Calculated properties

a-SiO2 with F coverage of 4.1 nm⁻², C atom (bonded to 3 H and C) of intact adsorbed BuPO3H2, 0.69 nm⁻² coverage / HSE06 ΔSCF on r2SCAN+rVV10 geometries (remark: not checked against measurements; one small patch, and a learned potential made the glass; the surface is metastable, as it has a lower form) / core-level C 1s binding-energy shift (relative to C bonded to 3 H and C in gaseous BuPO3H2): 0.00 eV
clean Ge(100)-p(2×2) surface with asymmetric dimers, C atom (bonded to H and 2 C; one of 3 alike) of intact adsorbed pyridine, 0.78 nm⁻² coverage / r2SCAN ΔSCF on r2SCAN+rVV10 geometries (remark: not checked against measurements; less sure, as electrons probably drifted into a level that the hole pulls down) / shift in C 1s binding energy relative to C with H and 2 C neighbours in gas-phase pyridine, averaged over 3 such atoms: -0.47 eV / final-state (screening) part of the C 1s shift (relative to C bonded to H and 2 C in gaseous pyridine, a mean over 3 such atoms): -2.07 eV
bare (100) face of TiN, C atom (in C5H5; bonded to H and 2 C; C-C 1.41 Å) of reacted NiCp2 (split into C5H5Ni (on N) and C5H5 (on Ti)), 0.86 nm⁻² coverage / PBEsol ΔSCF on r2SCAN+rVV10 geometries (remark: not checked against measurements; other products may be lower) / XPS chemical shift of C 1s vs. C bonded to 4 H in CH4(g) (adsorbate-free surface work function added): -3.72 eV
SiO2 layer on the 4H-SiC(1-100) surface, C atom (bonded to 4 Si at 1.85 to 2.14 Å; 3.0 Å from the defect's centre; 3.8 Å into the 4H-SiC from the interface) at a C vacancy (charge -2; 5.6 Å into the 4H-SiC from the interface) in a stack / PBEsol ΔSCF on HSE06 geometries (remark: atoms' shifts narrowly missed their lab check; one small model of the interface) / C 1s CLS vs. the mean BE inside defect-free 4H-SiC: -1.26 eV / initial-state contribution to the C 1s core-level shift relative to the mean line position inside defect-free 4H-SiC: -1.04 eV / total minus initial-state C 1s core-level shift, both referenced to the mean line inside defect-free 4H-SiC: -0.22 eV
clean Cu(111), C atom (bonded to 3 H and C) of intact adsorbed HNEtMe, 1.14 nm⁻² coverage / PBEsol ΔSCF on r2SCAN+rVV10 geometries (remark: not checked against measurements; the hole is probably overscreened in this small cell) / core-level C 1s binding-energy shift (relative to C bonded to 3 H and C in gaseous HNEtMe, after adding the adsorbate-free surface's work function): -0.86 eV
sphalerite-type ZnS(110) with one H2S for each top-layer Zn, one third of them dissociated into SH and H, C atom (in C6H7N; bonded to H and 2 C; one of 5 alike) of reacted aniline (bonded to the surface, from which H2S came loose), 0.82 nm⁻² coverage / PBEsol ΔSCF on r2SCAN+rVV10 geometries (remark: not checked against measurements; the surface is metastable, as it has a lower form; other products may be lower) / core-electron binding-energy shift of C 1s relative to C bonded to H and 2 C in aniline vapour, averaged over 5 such atoms: -0.57 eV
clean Rh(111), C atom (in CH2O; bonded to 2 H and O, and to Rh of the surface) of the adsorbed product of the step OMe* → H2C=O* + H* (earlier: OMe is adsorbed alone), 1.01 nm⁻² coverage / r2SCAN ΔSCF on r2SCAN+rVV10 geometries (remark: not checked against measurements; the product may have lower forms) / core-level C 1s binding-energy shift (relative to C bonded to 3 H and O in gaseous MeOH, after adding the adsorbate-free surface's work function): -2.94 eV / initial-state part of the C 1s shift (relative to C bonded to 3 H and O in gaseous MeOH, after adding the adsorbate-free surface's work function): 1.25 eV / final-state (screening) part of the C 1s shift (relative to C bonded to 3 H and O in gaseous MeOH, after adding the adsorbate-free surface's work function): -4.19 eV
4H-SiC (P6_3mc), Ti–P defect pair (Ti_Si–P_Si), 4H polytype, charge +1, on the Si site with 4 C at 1.88 to 1.89 Å, atom: C with 1 P at 1.78 Å, 2 Si at 1.90 Å and 1 Ti at 2.05 Å, 1.8 Å from the defect / r2SCAN ΔSCF (remark: such values missed their lab check) / C 1s BE shift referenced to the same crystallographic site in the pristine host: 0.58 eV / C 1s binding energy minus its site-averaged value in the defect-free lattice: 0.56 eV / initial-state component of the carbon 1s XPS chemical shift, referenced to the same crystallographic site in the defect-free host: 0.73 eV / final-state relaxation contribution to the C 1s BE shift from the perfect-lattice value at the same site: -0.15 eV
amorphous Si3N4 slab terminated by NH2 (4.3 nm⁻²) and NH (4.3 nm⁻²), C atom (in a molecule with no bond to the surface; bonded to 3 H and Si; one of 2 alike) of intact adsorbed SiMe2(NMe2)2, 0.86 nm⁻² coverage / PBEsol ΔSCF on r2SCAN+rVV10 geometries (remark: not checked against measurements; one small patch, and a learned potential made the glass; the surface is metastable, as it has a lower form) / C 1s binding energy shift relative to C bonded to 3 H and one Si in gas-phase SiMe2(NMe2)2: -0.61 eV
fluorinated monoclinic HfO2(001), with 7.6 bridging F per nm², C atom (bonded to H and 2 C) of intact adsorbed acetylacetone (enol), coverage 0.95 per nm² / PBEsol ΔSCF on r2SCAN+rVV10 geometries (remark: not checked against measurements; one of several forms of this termination; the surface is metastable, as it has a lower form) / C 1s core-level shift with respect to the C bound to H and 2 C atoms in gaseous Hacac: 0.55 eV
amorphous InGaZnO4 with a surface OH density of 6.9 nm⁻², C atom (in C5HF6O2; bonded to 3 F and C; one of 2 alike) of reacted hexafluoroacetylacetone (enol) (split into C5HF6O2 (on Ga) and H (on O)), 0.86 nm⁻² coverage / PBEsol ΔSCF on r2SCAN+rVV10 geometries (remark: not checked against measurements; one small patch, and a learned potential made the glass; the surface is metastable, as it has a lower form; other products may be lower; less sure, as electrons probably drifted into a level that the hole pulls down) / ΔBE(C 1s) relative to the C bonded to 3 F and C in gaseous hfacH, average of 2 such atoms: -1.46 eV
Si(100)-(2×1) with the dangling bond of every dimer atom saturated by one F, C atom (in CF2; bonded to 2 F, and to 2 Si of the surface) of reacted CF2 (inserted into a surface Si-Si bond), 0.85 nm⁻² coverage / HSE06 ΔSCF on r2SCAN+rVV10 geometries (remark: not checked against measurements; other products may be lower) / shift in C 1s core ionisation energy relative to carbon attached to 2 F in CF2 gas: -4.73 eV
hydroxylated (0001) surface of α-Al2O3 with a bridging OH density of 15.3 nm⁻², C atom (in a molecule with no bond to the surface; bonded to 4 C) of intact adsorbed tBuCOOH, 0.73 nm⁻² coverage / r2SCAN ΔSCF on r2SCAN+rVV10 geometries (remark: not checked against measurements) / core-level C 1s binding-energy shift (relative to C bonded to 4 C in gaseous tBuCOOH): -1.12 eV / initial-state part of the C 1s shift (relative to C bonded to 4 C in gaseous tBuCOOH): -0.37 eV / final-state (screening) part of the C 1s shift (relative to C bonded to 4 C in gaseous tBuCOOH): -0.75 eV
AlN(10-10) with one NH2 adsorbed at each top-layer Al site and one H at each top-layer N site, C atom (in C6H18HfN3; bonded to 3 H and N; one of 6 alike) of the adsorbed product of the step N-H* + Hf(NMe2)4 → N-Hf(NMe2)3* + HNMe2, 1.08 nm⁻² coverage / r2SCAN ΔSCF on r2SCAN+rVV10 geometries (remark: not checked against measurements; the product may have lower forms) / C 1s binding-energy shift relative to gas-phase Hf(NMe2)4 (C bonded to 3 H and N), averaged over 8 atoms of this kind: -1.47 eV / initial-state component of the C 1s core-level shift (CLS) with respect to C bonded to 3 H and N in the free Hf(NMe2)4 molecule, averaged over the 8 such atoms: -0.56 eV / screening contribution to the C 1s CLS relative to gas-phase TDMAHf (C bonded to 3 H and N, averaged over 8 such atoms): -0.91 eV
bare cubic TaN(100), distorted, C atom (bonded to H, 2 C and Mg, and to Ta of the surface; C-C 1.57 to 1.63 Å, C-Mg 2.20 Å, C-surface Ta 2.38 Å; one of 2 alike) of intact adsorbed MgCp2, coverage 0.65 per nm² / PBEsol ΔSCF on r2SCAN+rVV10 geometries (remark: not checked against measurements; the thin slab distorts; the surface is metastable, as it has a lower form; partly dissociated, with a bond stretched by over 18%; the slab is probably too thin, so it may be 0.4 eV off) / core-level C 1s binding-energy shift (relative to C bonded to H, 2 C and Mg in gaseous MgCp2, after adding the adsorbate-free surface's work function): -2.28 eV
(0001) face of ruthenium with 25% of its hcp hollows filled by oxygen in a 2×2 superstructure, C atom (in C13H17HfO; bonded to 3 H and C; 1.7 Å above the adsorbate-free surface's top heavy atom) of reacted Hf(MeCp)2Me(OMe) (split into C13H17HfO (on O) and CH3 (on Ru)), 0.57 nm⁻² coverage / r2SCAN ΔSCF on r2SCAN+rVV10 geometries (remark: not checked against measurements; other products may be lower) / core-level C 1s binding-energy shift (relative to C bonded to 3 H and C in gaseous Hf(MeCp)2Me(OMe), after adding the adsorbate-free surface's work function): -0.76 eV / initial-state part of the C 1s shift (relative to C bonded to 3 H and C in gaseous Hf(MeCp)2Me(OMe), after adding the adsorbate-free surface's work function): 1.60 eV / final-state (screening) part of the C 1s shift (relative to C bonded to 3 H and C in gaseous Hf(MeCp)2Me(OMe), after adding the adsorbate-free surface's work function): -2.36 eV
hydroxylated wurtzite ZnO(0001) with a bridging OH density of 5.6 × 10¹⁴ cm⁻², C atom (in C2H7GaNO; bonded to 3 H and N; one of 2 alike) of the adsorbed product of the step O-Ga(NMe2)2* + H2O → O-Ga(NMe2)(OH)* + HNMe2 (earlier: Ga(NMe2)3 monomer binds at O-H and loses NMe2 as HNMe2), 0.92 nm⁻² coverage / r2SCAN ΔSCF on r2SCAN+rVV10 geometries (remark: not checked against measurements; the slab has an unscreened polarization field; the product may have lower forms) / core-level C 1s binding-energy shift (relative to C bonded to 3 H and N in gaseous Ga(NMe2)3): -2.21 eV / initial-state part of the C 1s shift (relative to C bonded to 3 H and N in gaseous Ga(NMe2)3): -0.93 eV / final-state (screening) part of the C 1s shift (relative to C bonded to 3 H and N in gaseous Ga(NMe2)3): -1.28 eV
hydroxylated monoclinic ZrO2(-111), with 4.5 bridging OH per nm², C atom (bonded to 3 H and C) of intact adsorbed BuPO3H2, coverage 0.75 per nm² / r2SCAN ΔSCF on r2SCAN+rVV10 geometries (remark: not checked against measurements; at best metastable, as a reacted form is lower) / core-level C 1s binding-energy shift (relative to C bonded to 3 H and C in gaseous BuPO3H2): -0.51 eV / initial-state part of the C 1s shift (relative to C bonded to 3 H and C in gaseous BuPO3H2): 0.12 eV / final-state (screening) part of the C 1s shift (relative to C bonded to 3 H and C in gaseous BuPO3H2): -0.63 eV
clean Mo(110), C atom (in C2H6FSi; bonded to 3 H and Si, and to Mo of the surface) of reacted SiMe3F (split into C2H6FSi (on Mo) and CH3 (on Mo)), 0.89 nm⁻² coverage / PBEsol ΔSCF on r2SCAN+rVV10 geometries (remark: not checked against measurements; other products may be lower) / core-level C 1s binding-energy shift (relative to C bonded to 3 H and Si in gaseous SiMe3F, after adding the adsorbate-free surface's work function): -1.41 eV
Ir(111) surface with a 1/4 ML (2×2) oxygen overlayer in fcc hollow sites, C atom (bonded to 3 H and N; one of 8 alike) of intact adsorbed Hf(NMe2)4, 0.98 nm⁻² coverage / r2SCAN ΔSCF on r2SCAN+rVV10 geometries (remark: not checked against measurements) / core-level C 1s binding-energy shift (relative to C bonded to 3 H and N in gaseous Hf(NMe2)4, a mean over 8 such atoms, after adding the adsorbate-free surface's work function): -0.84 eV / initial-state part of the C 1s shift (relative to C bonded to 3 H and N in gaseous Hf(NMe2)4, a mean over 8 such atoms, after adding the adsorbate-free surface's work function): 1.29 eV / final-state (screening) part of the C 1s shift (relative to C bonded to 3 H and N in gaseous Hf(NMe2)4, a mean over 8 such atoms, after adding the adsorbate-free surface's work function): -2.13 eV
clean Ta(110), C atom (bonded to H and 2 C, and to 2 Ta of the surface; C-C 1.50 Å, C-surface Ta 2.37 to 2.45 Å) of intact adsorbed pyridine, 0.81 nm⁻² coverage / PBEsol ΔSCF on r2SCAN+rVV10 geometries (remark: not checked against measurements) / core-level C 1s binding-energy shift (relative to C bonded to H and 2 C in gaseous pyridine, 1.39 and 1.39 Å from its heavy neighbours, after adding the adsorbate-free surface's work function): -1.59 eV